DFT results

CuN$_{32}$Ta$_{15}$Zn$_{8}$ (#5); HSE06 hybrid DFT; computed band gap 0.70 eV